DFT results

Compound, Space group, Theory, Result
Cu2Mg(PO4)2, C2, r2SCAN+U, ΔEf -2.1 eV/atom
Zr2AlSi, "Amm2, no. 38", r²SCAN, "ħω_p (intraband, unscreened) 3.78 eV; smallest eigenvalue of the unscreened plasma frequency tensor 3.17 eV; lowest plasmon excitation energy 16.86 eV; absorptance averaged over the solar spectrum in the opaque limit 50 %; VLT (10 nm film) 26 %; hyperbolic window width 0.00 eV"
C7H5BrN2S, "P-1, no. 2", r2SCAN with spin–orbit coupling, r2SCAN Eg w/ SOC 3.77 eV
Ba2MnHfTe5, "Cmc2_1, no. 36", r2SCAN+rVV10 shifted to the HSE06 gap, long-wavelength refractive index 2.93; electronic part of the relative permittivity (εel) 8.57; n at 589 nm 3.51; long-wavelength birefringence 0.252; Δn(589 nm) 0.399; energy at which direct absorption first reaches 1 per micrometre 1.17 eV
Lu3Mg2CrS8, "R-3m, no. 166", r²SCAN, atomic volume 22 A^3/atom
Sr2IrPt3Ga4, P-4m2, r²SCAN, nearest-neighbour Ir–Ga distance 2.52 angstrom; nearest-neighbour Pt–Ga distance 2.52 angstrom; nearest-neighbour Sr–Ga distance 3.30 angstrom
Ca10(CO3)(PO4)6, P1, r2SCAN shifted to the HSE06 gap, RI at 589 nm (vibration direction 20° from b) 1.66; refractive index n at 32° from [100] (λ = 589 nm) 1.68; principal index of refraction at λ = 589 nm with vibration direction 56° from c 1.68
La2Zn3Ga5, P-4m2, r²SCAN, electric field gradient (EFG) Vzz at lanthanum nuclei 4.69 ×10²¹ V/m²; La quadrupolar asymmetry parameter ηQ 0.61; modulus of the lanthanum nuclear quadrupole coupling e²Qq/h 23.4 MHz; frequency of the uppermost La NQR line 4.81 MHz